Calculated properties

According to GGA-PBEsol, the (11-20) surface of trigonal AgCuClBr in P3m1, no. 156 (7.9 Å film) has a nearest-neighbor distance averaged over all atoms of 2.355 angstrom, a film thickness t from the outermost nuclear positions of 6.451 angstrom and a closest atom–atom distance of 2.250 angstrom. At the GGA-PBE level, the (110) surface of tetragonal HfPtBi in I4mm, no. 107 (4.8 Å film) shows a nearest-neighbor distance averaged over all atoms of 2.735 angstrom, a film thickness t from the outermost nuclear positions of 2.610 angstrom and a closest atom–atom distance of 2.522 angstrom. At the vdW-DF-cx level, a (100)-cut slab of TiCu (about 8 Å thick) shows a density of states N(E) averaged over approximately EF ± 0.2 eV of 0.968 states/eV per atom. According to r²SCAN, a neutral fluorine vacancy defect (site 1 of 2) in tetragonal CsHgF3 in P4/mmm, no. 123 (under +2% of biaxial strain in the (001) plane, 30-atom cell, from the pure elements) has a defect formation enthalpy ΔHf of 3.49 eV.